formula  system  functional  remark  result
dissociation of adsorbed SiHBr3 into SiBr3* and H* on Si-terminated TaSi2(10-12)  -  harmonic transition-state theory on rev-vdW-DF2  this method missed its lab check on barriers; the saddle is mainly another motion than the bond's breaking  log10 of the rate constant of the forward reaction in s⁻¹ at 200 °C 11.7; log10 of the rate constant of the forward reaction in s⁻¹ at 300 °C 11.8; log10 of the rate constant of the forward reaction in s⁻¹ at 400 °C 11.9; log10 k_b (s⁻¹ per site, unit coverages) at 300 °C 2.8; log10 of the reactive sticking coefficient at 300 °C -1.1
CH2CC(O)CHCCC* → CHCC(O)CHCCC* + H* on Ir(211)  -  harmonic transition-state theory on RPBE//rev-vdW-DF2  -  log10 of the rate constant of the forward reaction in s⁻¹ at 200 °C 5.1; log10 of the rate constant of the forward reaction in s⁻¹ at 300 °C 6.5; log10 of the rate constant of the forward reaction in s⁻¹ at 400 °C 7.5; log10 k_b (s⁻¹ per site, unit coverages) at 300 °C 2.1
formation of MoO2Cl* and NH3* from MoO2(NH3)Cl* on the Mo/N-terminated (001) facet of β-phase Mo2N  -  harmonic transition-state theory on optB88-vdW//rev-vdW-DF2  the same calculation in rev-vdW-DF2 missed its lab check on barriers; DFT didn't follow the whole path  log10 of the rate constant of the forward reaction in s⁻¹ at 200 °C 10.9; log10 of the rate constant of the forward reaction in s⁻¹ at 300 °C 11.2; log10 of the rate constant of the forward reaction in s⁻¹ at 400 °C 11.4
OCHC(O)O* → OC(O)CO* + H* on Cu(111)  -  harmonic transition-state theory on r2SCAN+rVV10//rev-vdW-DF2  the same calculation in rev-vdW-DF2 missed its lab check on barriers  log10 of the rate constant of the forward reaction in s⁻¹ at 200 °C 3.4; log10 of the rate constant of the forward reaction in s⁻¹ at 300 °C 5.1; log10 of the rate constant of the forward reaction in s⁻¹ at 400 °C 6.2; log10 k_b (s⁻¹ per site, unit coverages) at 300 °C 8.3
reaction Ni(iPr-dad)* → Ni* + iPr-dad* on Ni-terminated δ-Ni2Si(100) (axes b < a < c)  iPr-dad: 1,4-diisopropyl-1,4-diazabutadiene  harmonic transition-state theory on r2SCAN+rVV10//rev-vdW-DF2  the same calculation in rev-vdW-DF2 missed its lab check on barriers; an earlier saddle may be higher  log10 of the rate constant of the forward reaction in s⁻¹ at 200 °C 6.0; log10 of the rate constant of the forward reaction in s⁻¹ at 300 °C 7.3; log10 of the rate constant of the forward reaction in s⁻¹ at 400 °C 8.2; log10 k_b (s⁻¹ per site, unit coverages) at 300 °C 8.7
decomposition of *CCCC to *CCC and *C over IrSi(011) with Si termination (axis convention b < a < c)  -  harmonic transition-state theory on optB88-vdW//rev-vdW-DF2  the same calculation in rev-vdW-DF2 missed its lab check on barriers; the barrier may be too low, as DFT didn't follow the whole path  log10 of the rate constant of the forward reaction in s⁻¹ at 200 °C -6.4; log10 of the rate constant of the forward reaction in s⁻¹ at 300 °C -3.1; log10 of the rate constant of the forward reaction in s⁻¹ at 400 °C -0.8; log10 k_b (s⁻¹ per site, unit coverages) at 300 °C 8.1
the reaction BBB* → B2* + B* on Al/Sc-terminated Al3Sc(111)  -  harmonic transition-state theory on optB88-vdW//rev-vdW-DF2  the same calculation in rev-vdW-DF2 missed its lab check on barriers; the surface itself rearranges  log10 of the rate constant of the forward reaction in s⁻¹ at 200 °C 3.8; log10 of the rate constant of the forward reaction in s⁻¹ at 300 °C 5.4; log10 of the rate constant of the forward reaction in s⁻¹ at 400 °C 6.6
SiBrCl3(a) → SiCl3(a) + Br(a) on the Si-terminated (112) face of the tetragonal polymorph of WSi2  -  harmonic transition-state theory on RPBE//rev-vdW-DF2  the reactant is unbound in this method, so this means little  log10 of the rate constant of the forward reaction in s⁻¹ at 200 °C 5.8; log10 of the rate constant of the forward reaction in s⁻¹ at 300 °C 7.0; log10 of the rate constant of the forward reaction in s⁻¹ at 400 °C 7.8
splitting of Mo(CO)2* into co-products Mo(CO)* and CO* on the (321) face of molybdenum  -  harmonic transition-state theory on r2SCAN+rVV10//rev-vdW-DF2  the same calculation in rev-vdW-DF2 missed its lab check on barriers; the saddle has no imaginary mode on a rigid slab  log10 of the rate constant of the forward reaction in s⁻¹ at 200 °C 5.5; log10 of the rate constant of the forward reaction in s⁻¹ at 300 °C 6.7; log10 of the rate constant of the forward reaction in s⁻¹ at 400 °C 7.6; log10 k_b (s⁻¹ per site, unit coverages) at 300 °C 8.8
surface reaction H2O2* + Cl* ⟶ OOH* + HCl* on the Ni(111) slab  -  harmonic transition-state theory on RPBE//rev-vdW-DF2  only an estimate, as no saddle converged; a reactant or product has no intact minimum  log10 of the site-normalized forward rate constant in s⁻¹ at unit coverages, 200 °C 1.3; log10 of the site-normalized forward rate constant in s⁻¹ at unit coverages, 300 °C 3.2; log10 of the site-normalized forward rate constant in s⁻¹ at unit coverages, 400 °C 4.6
surface dissociation step CH3I* + * → CH3* + I* on Co/Si-terminated CoSi(100)  -  harmonic transition-state theory on r2SCAN+rVV10//rev-vdW-DF2  the same calculation in rev-vdW-DF2 missed its lab check on barriers; the slab's lower magnetic state isn't used  log10 of the rate constant of the forward reaction in s⁻¹ at 200 °C 6.6; log10 of the rate constant of the forward reaction in s⁻¹ at 300 °C 7.6; log10 of the rate constant of the forward reaction in s⁻¹ at 400 °C 8.3; log10 k_b (s⁻¹ per site, unit coverages) at 300 °C -2.4; log10 of the reactive sticking coefficient at 300 °C 0.0
splitting of W(CO)2* into co-products W(CO)* and CO* on the (110) face of tungsten  -  harmonic transition-state theory on RPBE//rev-vdW-DF2  -  log10 of the rate constant of the forward reaction in s⁻¹ at 200 °C 3.3; log10 of the rate constant of the forward reaction in s⁻¹ at 300 °C 5.1; log10 of the rate constant of the forward reaction in s⁻¹ at 400 °C 6.3; log10 k_b (s⁻¹ per site, unit coverages) at 300 °C 9.8
dissociation of adsorbed HCOOH into adsorbed HCOO and H on Ru(0001) at an EtCp precoverage of 1.9 nm⁻²  1.59 nm² of surface per periodic cell  harmonic transition-state theory on r2SCAN+rVV10//rev-vdW-DF2  the same calculation in rev-vdW-DF2 missed its lab check on clean surfaces' barriers  log10 of the rate constant of the forward reaction in s⁻¹ at 200 °C 13.0; log10 of the rate constant of the forward reaction in s⁻¹ at 300 °C 13.1; log10 of the rate constant of the forward reaction in s⁻¹ at 400 °C 13.1; log10 k_b (s⁻¹ per site, unit coverages) at 300 °C -0.2
the reaction Al(CH3)* → Al* + CH3* on Al-terminated Al3Ta(110)  -  harmonic transition-state theory on optB88-vdW//rev-vdW-DF2  the same calculation in rev-vdW-DF2 missed its lab check on barriers  log10 of the rate constant of the forward reaction in s⁻¹ at 200 °C 6.0; log10 of the rate constant of the forward reaction in s⁻¹ at 300 °C 7.0; log10 of the rate constant of the forward reaction in s⁻¹ at 400 °C 7.7; log10 k_b (s⁻¹ per site, unit coverages) at 300 °C 6.2
dissociation of adsorbed CH2CH into CH2C* and H* on Al-terminated Al3Ti(110)  -  harmonic transition-state theory on RPBE//rev-vdW-DF2  -  log10 of the rate constant of the forward reaction in s⁻¹ at 200 °C 9.9; log10 of the rate constant of the forward reaction in s⁻¹ at 300 °C 10.5; log10 of the rate constant of the forward reaction in s⁻¹ at 400 °C 10.9; log10 k_b (s⁻¹ per site, unit coverages) at 300 °C 10.6
dissociation of adsorbed SiClF into SiCl* and F* on Si-terminated NbSi2(10-12)  -  harmonic transition-state theory on RPBE//rev-vdW-DF2  the surface itself rearranges  log10 of the rate constant of the forward reaction in s⁻¹ at 200 °C 5.8; log10 of the rate constant of the forward reaction in s⁻¹ at 300 °C 6.9; log10 of the rate constant of the forward reaction in s⁻¹ at 400 °C 7.7; log10 k_b (s⁻¹ per site, unit coverages) at 300 °C 5.4
the reaction MoCl3* → MoCl2* + Cl* on Si-terminated hexagonal MoSi2(10-11)  -  harmonic transition-state theory on rev-vdW-DF2  this method missed its lab check on barriers; the surface itself rearranges; no saddle, as the path falls straight to the products  log10 of the rate constant of the forward reaction in s⁻¹ at 200 °C 10.0; log10 of the rate constant of the forward reaction in s⁻¹ at 300 °C 10.5; log10 of the rate constant of the forward reaction in s⁻¹ at 400 °C 10.9
the reaction CH2NH* → CHNH* + H* on Al-terminated θ-CuAl2(001)  -  harmonic transition-state theory on r2SCAN+rVV10//rev-vdW-DF2  the same calculation in rev-vdW-DF2 missed its lab check on barriers  log10 of the rate constant of the forward reaction in s⁻¹ at 200 °C -1.4; log10 of the rate constant of the forward reaction in s⁻¹ at 300 °C 1.2; log10 of the rate constant of the forward reaction in s⁻¹ at 400 °C 3.1; log10 k_b (s⁻¹ per site, unit coverages) at 300 °C 8.6; log10 of the reactive sticking coefficient at 300 °C 0.0
scission of surface-bound CH3N(C)CH2CH2NCH into surface-bound CH3N(C)CH2CH2N and CH on the Al/Ni termination of NiAl(110)  -  harmonic transition-state theory on rev-vdW-DF2  this method missed its lab check on barriers  log10 of the rate constant of the forward reaction in s⁻¹ at 200 °C 3.1; log10 of the rate constant of the forward reaction in s⁻¹ at 300 °C 4.9; log10 of the rate constant of the forward reaction in s⁻¹ at 400 °C 6.1; log10 k_b (s⁻¹ per site, unit coverages) at 300 °C 2.2
surface reaction SiH2I2* → SiHI2* + H* on the Si-terminated MnP-type RhSi(011) surface (axes b < a < c)  -  harmonic transition-state theory on rev-vdW-DF2  this method missed its lab check on barriers; it probably has a faster way to split; the saddle is mainly another motion than the bond's breaking  log10 of the rate constant of the forward reaction in s⁻¹ at 200 °C 12.0; log10 of the rate constant of the forward reaction in s⁻¹ at 300 °C 12.1; log10 of the rate constant of the forward reaction in s⁻¹ at 400 °C 12.1; log10 k_b (s⁻¹ per site, unit coverages) at 300 °C 0.2; log10 of the reactive sticking coefficient at 300 °C 0.0
CH2NH* dissociation to CH2* + NH* on CoSi2(111)-Si  -  harmonic transition-state theory on r2SCAN+rVV10//rev-vdW-DF2  the same calculation in rev-vdW-DF2 missed its lab check on barriers; the barrier may be too low, as DFT didn't follow the whole path  log10 of the rate constant of the forward reaction in s⁻¹ at 200 °C 2.6; log10 of the rate constant of the forward reaction in s⁻¹ at 300 °C 4.5; log10 of the rate constant of the forward reaction in s⁻¹ at 400 °C 5.9; log10 k_b (s⁻¹ per site, unit coverages) at 300 °C 7.0; log10 of the reactive sticking coefficient at 300 °C 0.0
the reaction Ta(NH)F4* → Ta(NH)F3* + F* on N-terminated ε-TaN(10-11)  -  harmonic transition-state theory on optB88-vdW//rev-vdW-DF2  the same calculation in rev-vdW-DF2 missed its lab check on barriers; the barrier may be too low, as DFT didn't follow the whole path  log10 of the rate constant of the forward reaction in s⁻¹ at 200 °C 11.2; log10 of the rate constant of the forward reaction in s⁻¹ at 300 °C 11.5; log10 of the rate constant of the forward reaction in s⁻¹ at 400 °C 11.7; log10 k_b (s⁻¹ per site, unit coverages) at 300 °C 0.1
the reaction Al(CH3CH(CH2)CH3)(N(CH3)2)* → Al(CH3CH(CH2)CH3)* + N(CH3)2* on Al-terminated γ-TiAl(110)  -  harmonic transition-state theory on optB88-vdW//rev-vdW-DF2  the same calculation in rev-vdW-DF2 missed its lab check on barriers  log10 of the rate constant of the forward reaction in s⁻¹ at 200 °C 5.4; log10 of the rate constant of the forward reaction in s⁻¹ at 300 °C 6.8; log10 of the rate constant of the forward reaction in s⁻¹ at 400 °C 7.8; log10 k_b (s⁻¹ per site, unit coverages) at 300 °C 8.7
the reaction Rh(acac)(cod)* → Rh(acac)* + cod* on Rh(111)  acac: acetylacetonate, cod: 1,5-cyclooctadiene  harmonic transition-state theory on optB88-vdW//rev-vdW-DF2  the same calculation in rev-vdW-DF2 missed its lab check on barriers; the path may rise further; only an estimate, as no saddle converged  log10 of the rate constant of the forward reaction in s⁻¹ at 200 °C -2.9; log10 of the rate constant of the forward reaction in s⁻¹ at 300 °C 0.1; log10 of the rate constant of the forward reaction in s⁻¹ at 400 °C 2.2; log10 k_b (s⁻¹ per site, unit coverages) at 300 °C 5.1; log10 of the reactive sticking coefficient at 300 °C 0.0
C6* chain scission to CCCC* and C2* over Si-terminated Mo3Si(110)  chain-C6: a chain of bare carbon atoms  harmonic transition-state theory on r2SCAN+rVV10//rev-vdW-DF2  the same calculation in rev-vdW-DF2 missed its lab check on barriers  log10 of the rate constant of the forward reaction in s⁻¹ at 200 °C 1.4; log10 of the rate constant of the forward reaction in s⁻¹ at 300 °C 3.5; log10 of the rate constant of the forward reaction in s⁻¹ at 400 °C 5.1; log10 k_b (s⁻¹ per site, unit coverages) at 300 °C 2.9
reaction Rh(CH3CH(CH2)CH3)F3* → Rh(CH3CH(CH2)CH3)F2* + F* on Al/Rh-terminated RhAl(110)  -  harmonic transition-state theory on r2SCAN+rVV10//rev-vdW-DF2  the same calculation in rev-vdW-DF2 missed its lab check on barriers  log10 of the rate constant of the forward reaction in s⁻¹ at 200 °C 8.8; log10 of the rate constant of the forward reaction in s⁻¹ at 300 °C 9.7; log10 of the rate constant of the forward reaction in s⁻¹ at 400 °C 10.2; log10 k_b (s⁻¹ per site, unit coverages) at 300 °C 8.3
TiNBr* → TiN* + Br* on the N/Ti-terminated TiN(100) surface  -  harmonic transition-state theory on rev-vdW-DF2  this method missed its lab check on barriers  log10 of the rate constant of the forward reaction in s⁻¹ at 200 °C 1.2; log10 of the rate constant of the forward reaction in s⁻¹ at 300 °C 3.2; log10 of the rate constant of the forward reaction in s⁻¹ at 400 °C 4.5; log10 k_b (s⁻¹ per site, unit coverages) at 300 °C 12.0
the reaction C2H6* → C2H5* + H* on Si-terminated NiSi2(111)  -  harmonic transition-state theory on r2SCAN+rVV10//rev-vdW-DF2  the same calculation in rev-vdW-DF2 missed its lab check on barriers  log10 of the rate constant of the forward reaction in s⁻¹ at 200 °C -3.1; log10 of the rate constant of the forward reaction in s⁻¹ at 300 °C -0.7; log10 of the rate constant of the forward reaction in s⁻¹ at 400 °C 1.1; log10 k_b (s⁻¹ per site, unit coverages) at 300 °C -5.2; log10 of the reactive sticking coefficient at 300 °C -12.9
reaction Al(C2H5)3F* + RuF4* → Al(C2H5)2F* + Ru(C2H5)F4* on the Al-terminated RuAl(100) surface  -  harmonic transition-state theory on optB88-vdW//rev-vdW-DF2  the same calculation in rev-vdW-DF2 missed its lab check on barriers; the barrier may be too low, as DFT didn't follow the whole path  log10 of the site-normalized forward rate constant in s⁻¹ at unit coverages, 200 °C -0.2; log10 of the site-normalized forward rate constant in s⁻¹ at unit coverages, 300 °C 2.2; log10 of the site-normalized forward rate constant in s⁻¹ at unit coverages, 400 °C 3.8; log10 k_b (s⁻¹ per site, unit coverages) at 300 °C 2.7
splitting of surface-bound CHCHCHC into surface-bound CHCHC and CH on the Si-terminated (210) face of HfSi (b shortest, a longest)  -  harmonic transition-state theory on RPBE//rev-vdW-DF2  -  log10 of the rate constant of the forward reaction in s⁻¹ at 200 °C -1.6; log10 of the rate constant of the forward reaction in s⁻¹ at 300 °C 0.9; log10 of the rate constant of the forward reaction in s⁻¹ at 400 °C 2.8; log10 k_b (s⁻¹ per site, unit coverages) at 300 °C 3.0
reaction Co(tmeda)* → Co(CH3N(CH3)CH2CHN(CH3)CH3)* + H* on Co(0001)  tmeda: tetramethylethylenediamine  harmonic transition-state theory on r2SCAN+rVV10//rev-vdW-DF2  the same calculation in rev-vdW-DF2 missed its lab check on barriers; the barrier may be too low, as DFT didn't follow the whole path  log10 of the rate constant of the forward reaction in s⁻¹ at 200 °C -1.5; log10 of the rate constant of the forward reaction in s⁻¹ at 300 °C 1.1; log10 of the rate constant of the forward reaction in s⁻¹ at 400 °C 3.0; log10 k_b (s⁻¹ per site, unit coverages) at 300 °C 5.2
reaction TiI4* + SiH3* → TiI3* + SiH3I* on Si/Ti-terminated C54-TiSi2(131) (axes a < b < c)  -  harmonic transition-state theory on rev-vdW-DF2  this method missed its lab check on barriers; the saddle has no imaginary mode on a rigid slab  log10 of the site-normalized forward rate constant in s⁻¹ at unit coverages, 200 °C -1.1; log10 of the site-normalized forward rate constant in s⁻¹ at unit coverages, 300 °C 1.3; log10 of the site-normalized forward rate constant in s⁻¹ at unit coverages, 400 °C 3.1; log10 k_b (s⁻¹ per site, unit coverages) at 300 °C 5.5